We ran r2SCAN on monoclinic Sr3WP4 (space group No. 14) and found that its ΔE_f is -1.0 eV/atom.